First-principles data

At the optB88-vdW//rev-vdW-DF2 level, the reaction Ir(Me-amd)(CO)2* → Ir(CO)2* + Me-amd* on Ir(111) precovered with 23.0 B per nm² (1.61 nm² cell, Me-amd: N,N'-dimethylacetamidinate) (remark: the same calculation in rev-vdW-DF2 missed its lab check on clean surfaces' barriers; the layer has a lower arrangement that the search missed; the barrier may be far too high, as the path may not begin at the reactant's lowest pose; the search may have missed a lower arrangement of the layer; DFT didn't follow the whole path) shows a transition-state energy relative to the adsorbed reactant of 1.30 eV and an apparent activation barrier, referenced to the gas-phase reactant of -1.89 eV.

At the rev-vdW-DF2 level, the reaction CH3OH* → CH3* + OH* on Rh(111) precovered with 1.9 (EtCp) per nm² (1.57 nm² cell) (remark: this method missed its lab check on clean surfaces' barriers) shows a transition-state energy relative to the adsorbed reactant of 2.08 eV, a reverse reaction barrier with respect to separately adsorbed products of 2.21 eV and an apparent activation barrier, referenced to the gas-phase reactant of 1.48 eV.

According to RPBE//rev-vdW-DF2, H2* → 2 H* on (CH3)3CN-precovered Mo(321) (3.0 (CH3)3CN/nm²) (1.67 nm² cell) (remark: the layer rearranges into a higher form than its reference, and a lower one may exist; an adsorbed state may be short-lived; it may split as it lands; the layer has a lower arrangement that the search missed; the search may have missed a lower arrangement of the layer; the reactant is unbound in this method, so this means little) has a transition-state energy relative to the adsorbed reactant of 0.01 eV.

According to r²SCAN+rVV10//rev-vdW-DF2, the elementary step HCOOH* → HCOO* + H* on C2H5-covered Ru(10-15) with 5.9 preadsorbed C2H5 per nm² (1.35 nm² cell) (remark: the same calculation in rev-vdW-DF2 missed its lab check on clean surfaces' barriers; the layer rearranges into a higher form than its reference, and a lower one may exist; the layer has a lower arrangement that the search missed; the search may have missed a lower arrangement of the layer) has a transition-state energy relative to the adsorbed reactant of 0.25 eV.